First-principles data

DFT-HSE06 run on substitutional Au on the Mo site in freestanding 2H-MoS2 monolayer (remark: not checked against measurements) finished: formation energy in the neutral charge state with chemical potentials from fcc Au and bcc Mo = 7.59 eV